Crystal	Case	Functional	Remark	C_Q (e²qQ/h) of ¹⁷O [MHz]
amorphous InGaZnO4 of low density (4.75 g/cm³)	O atom (bonded to 4 Zn; 2.87 Å from the defect) at an O vacancy (charge +2; the missing O was bonded to 2 In and 1 Zn; nearest metals Zn at 2.4 Å, Zn at 2.8 Å, In at 2.9 Å, Ga at 3.9 Å and Zn at 4.0 Å)	HSE06 on r2SCAN geometries	such values missed their lab check; a learned potential made the glass; includes a lasting rearrangement of the glass; the sign means little, as η is near 1	2.13